At the SevenNet-l3i5 (machine-learned potential) level, PdAu [R-3m, No. 166] shows an E_f of -0.07 eV per atom.
At the PET-OMat-S (machine-learned potential) level, Li2Ba2AsBi [P-6m2, No. 187] shows an E_f of -0.88 eV per atom.
At the PBEsol level, Mg2SnSe4 [I-42m, No. 121] shows an E_f of -0.79 eV per atom.
At the vdW-DF2 level, NbWGe [P4/nmm] (remark: doubtful: it includes the strain energy of another functional's geometry) shows an E_f of 0.16 eV per atom.
According to MACE-MPA-0 (machine-learned potential), Ni2Se3 [P21/m] has an E_f of -0.28 eV per atom.
At the PBEsol level, CaCd [Fd-3m] shows an E_f of -0.25 eV per atom.
According to SevenNet-0 (machine-learned potential), Ba2Ca2Sb2Se [I4/mmm] has an E_f of -1.28 eV per atom.
According to HSE06, Sr2NiPd [P63/mmc, No. 194] has an E_f of -0.32 eV per atom.
According to r²SCAN, HgPb3Se2Te2 [R3m, No. 160] has an E_f of -0.44 eV per atom.
At the MACE-MPA-0 (machine-learned potential) level, Ga2AlN3 [Cm, No. 8] (Cm atomic arrangement with 44% mixed pairs) shows an E_f of -0.84 eV per atom.
At the PET-OMAD-S (machine-learned potential) level, Sn3SiC [Ima2, No. 46] shows an E_f of 0.36 eV per atom.
At the SevenNet-l3i5 (machine-learned potential) level, Mg2VSb3 [Cmcm, No. 63] shows an E_f of 0.05 eV per atom.
According to MACE-MPA-0 (machine-learned potential), Sb2GaPAs2 [Imm2, No. 44] (remark: doubtful: it relaxed to a cell whose proportions differ from the given one's by over 8%) has an E_f of -0.04 eV per atom.
At the r²SCAN+rVV10 level, CoAsO4 [P2/m, No. 10] shows an E_f of -1.34 eV per atom.
According to mBEEF, SbAsSe [P4/nmm, No. 129] has an E_f of 0.16 eV per atom.
At the PET-OMat-S (machine-learned potential) level, Fe7RhNi2 [P3m1, No. 156] shows an E_f of 0.06 eV per atom.